Simulation summary

Ru2I3Br3 (Pm) | r2SCAN+rVV10 | opaque-surface solar absorptance α$_{sol}$: 71 % | daylight transmission at 10 nm thickness: 49 % | hyperbolic bandwidth: 0.00 eV | average interband ε₂ between 800 and 2500 nm: 2.3
Zr$_{3}$Pt$_{4}$Si$_{4}$ (Immm, no. 71) | DFT (r2SCAN) (remark: metallic, and in good metals electrons carry most of the heat) | Pugh's ratio B/G: 2.03 | longitudinal sound velocity v$_{L}$: 5.51 km s⁻¹ | transverse elastic wave velocity v$_{t}$: 3.00 km s⁻¹ | mean sound velocity v$_{m}$: 3.35 km s⁻¹ | θ$_{Debye}$: 394 K | minimum lattice thermal conductivity: 1.0 W m⁻¹ K⁻¹